Calculated properties

Compound, System, Theory, Remark, "Interlayer spacing between cation layers 1 and 2 (numbered from the surface, averaged over both faces) [Å]", "Interlayer spacing between cation layers 2 and 3 (numbered from the surface, averaged over both faces) [Å]", "Interlayer spacing between cation layers 3 and 4 (numbered from the surface, averaged over both faces) [Å]"
vacuum-separated HfO2 (010) slab containing 6 cation layers and constructed from the monoclinic structure (space group P21/c), NH3 coverage of 1 per 26 Å² on each side, r²SCAN+rVV10, not checked against measurements, 2.589, 2.598, 2.587